Crystal	Symmetry	Case	experiment	Method	Remark	Energy of formation [eV per atom]
monoclinic Hf₂PtSe₃Te₃	Cm, monoclinic	-	-	r2SCAN+D3(BJ)+SOC	doubtful: it includes the strain energy of another functional's geometry	-0.9
cubic Hf₂CuGa	Fm3̄m, cubic	-	-	r²SCAN	-	-0.3
monoclinic PdNb₂Se₆	C2/m, monoclinic	-	-	optB88-vdW	doubtful: it includes the strain energy of another functional's geometry	-0.7
tetragonal Ti₃Ru₂Cu	P4/mmm, tetragonal	-	-	r2SCAN+SOC	-	-0.6
monoclinic strontium zirconium trioxide	C2/c, monoclinic	-	SrZrO3 (Pnma): formation enthalpy -1767.3 kJ/mol (298 K)	rVV10	doubtful: it includes the strain energy of another functional's geometry	-3.4
cubic titanium orthosilicate	F4̄3m, cubic	-	-	HSE06	-	-3.0
monoclinic HfPtSe₃Te	Cm, monoclinic	2D sheet, 1 ML	-	MACE-MPA-0 (machine-learned potential)	doubtful: it includes the strain energy of another functional's geometry	-0.7
rhombohedral MnZnCr₃AlSe₈	R3m, rhombohedral	-	-	MS-PBEl	doubtful: it includes the strain energy of another functional's geometry	-0.7
triclinic Fe₈Pt₆CoPd	P1̄, triclinic	-	-	HSE06	doubtful: it includes the strain energy of another functional's geometry	-0.5
monoclinic GeSeTe	P2₁/m, monoclinic	-	-	r²SCAN	doubtful: it includes the strain energy of another functional's geometry	-0.1
tetragonal TiPd₄	I4/m, tetragonal	-	-	BLYP	doubtful: it includes the strain energy of another functional's geometry	-0.4
orthorhombic Hf₂ZnC	Cmcm, orthorhombic	-	-	HSE06	doubtful: it includes the strain energy of another functional's geometry	-0.7
monoclinic MgBi₂O₄	C2/m, monoclinic	-	-	LDA	doubtful: it includes the strain energy of another functional's geometry	-1.9
trigonal ordered Hf₀.₅Zr₀.₅Sb₀.₅As₀.₅	P3̄m1, trigonal	-	-	HSE06	doubtful: it includes the strain energy of another functional's geometry	-1.1
monoclinic Zr₄Zn₂In₅	P2/m, monoclinic	-	-	r2SCAN+D3(BJ)-ATM	-	-0.4
tetragonal YRuZn₂	I4/mmm, tetragonal	-	-	OFR2	doubtful: it includes the strain energy of another functional's geometry	-0.3
tetragonal SrPtAs	I4₁md, tetragonal	-	-	r2SCAN+rVV10+SOC	doubtful: it includes the strain energy of another functional's geometry	-1.1
monoclinic ordered AlAs₀.₆P₀.₂Sb₀.₂	Cm, monoclinic	-	-	MACE-MPA-0 (machine-learned potential)	-	-0.4
monoclinic Sc₂Ta₃C₄	C2/m, monoclinic	-	-	HSE06	doubtful: it includes the strain energy of another functional's geometry	-0.8
orthorhombic SrNi₂Si	Pmmn, orthorhombic	-	-	PET-OMat-S (machine-learned potential)	-	-0.5
monoclinic ordered HfS₁.₇₅Se₀.₂₅	Cm, monoclinic	-	-	MACE-MPA-0+D3(BJ) (machine-learned potential)	-	-1.7
monoclinic ordered Hf₀.₂Zr₀.₈Se₂	C2/m, monoclinic	-	-	r2SCAN+D3(BJ)	-	-1.6
tetragonal Mg₂Au₂Ag	P4/mbm, tetragonal	-	-	PBEsol	-	-0.4
hexagonal Ni₂Sn	P6₃/mmc, hexagonal	-	-	MACE-MPA-0 (machine-learned potential)	-	-0.2
monoclinic ordered Sn₀.₈Ge₀.₂S₀.₂Se₁.₈	Cm, monoclinic	-	-	optPBE-vdW	doubtful: it includes the strain energy of another functional's geometry	-0.3
tetragonal Sc₅Ru₄Pt	P4/mmm, tetragonal	-	-	LDA	doubtful: it includes the strain energy of another functional's geometry	-0.7
cubic TiTcCoSn	F4̄3m, cubic	-	-	r²SCAN	-	-0.3
Hf2NbAl	Cmcm	-	-	r2SCAN+SOC	doubtful: it includes the strain energy of another functional's geometry	-0.3
orthorhombic BeZn₃Te₂S₂	Cmm2, orthorhombic	-	-	LDA	-	-0.6
Ru4Co3Ir5	C2	-	-	r²SCAN	-	0.1
monoclinic ordered Zn₀.₅Hg₀.₅Se	Cm, monoclinic	-	-	SevenNet-0+D3(BJ) (machine-learned potential)	-	-0.4
rhombohedral RbWCl₆	R3̄m, rhombohedral	-	-	MS-PBEl	doubtful: it includes the strain energy of another functional's geometry	-1.1